First-principles data

[LAK on r2SCAN geometries] gallium zinc oxide (amorphous, 1 Ga per 1 Zn), Zn atom (bonded to 4 O; 2.78 Å from the defect) at an O vacancy (charge 0; the missing O was bonded to 2 Ga and 1 Zn; nearest metals Ga at 1.2 Å, Ga at 1.6 Å, Zn at 2.1 Å, Zn at 2.8 Å and Ga at 3.2 Å) (remark: such values missed their lab check; a learned potential made the glass; the sign means little, as η is near 1): zinc-67 quadrupolar coupling C_Q = 17.3 MHz
[LAK on r2SCAN geometries] gallium zinc oxide (amorphous, 1 Ga per 2 Zn), Zn atom (bonded to 5 O; to 4 O without the defect; 2.38 Å from the defect) at interstitial H (charge -1; as a hydroxyl; nearest metals Zn at 2.2 Å, Zn at 2.4 Å, Zn at 2.4 Å, Zn at 2.4 Å and Zn at 2.7 Å) (remark: such values missed their lab check; a learned potential made the glass; metals trap two of the electrons, and in HSE06 such forms are almost never as stable as charge +1; includes a lasting rearrangement of the glass): zinc-67 quadrupolar coupling C_Q = 15.5 MHz
[r²SCAN] gallium zinc oxide (amorphous, 1 Ga per 5 Zn), Zn atom (bonded to 5 O; to 4 O without the defect; 2.65 Å from the defect) at interstitial H (charge -1; as a hydroxyl; nearest metals Ga at 2.3 Å, Zn at 2.6 Å, Zn at 2.7 Å, Ga at 2.7 Å and Ga at 3.4 Å) (remark: such values missed their lab check; a learned potential made the glass; metals trap two of the electrons, and in HSE06 such forms are almost never as stable as charge +1): zinc-67 quadrupolar coupling C_Q = -15.3 MHz, quadrupolar asymmetry parameter ηQ = 0.43
[LAK on r2SCAN geometries] amorphous In-Zn oxide (In:Zn = 1:5), Zn atom (bonded to 4 O; 3.86 Å from the defect) at an O vacancy (charge +2; the missing O was bonded to 4 Zn; nearest metals Zn at 1.9 Å, Zn at 2.0 Å, Zn at 2.1 Å, Zn at 2.9 Å and Zn at 3.3 Å) (remark: such values missed their lab check; a learned potential made the glass): zinc-67 quadrupolar coupling C_Q = 24.5 MHz